Simulation summary

With Boltzmann equation in r²SCAN+U, with Ga's mass set to 52, we obtain for gallium antimonate in Cmmm (temperature: 300, grain: 20, mass of: Ga, mass: 52.0) a κ_l,avg (grain size 20 nm, T = 300 K, BTE/r2SCAN+U, mass of one species changed) of 10.62 W m⁻¹ K⁻¹.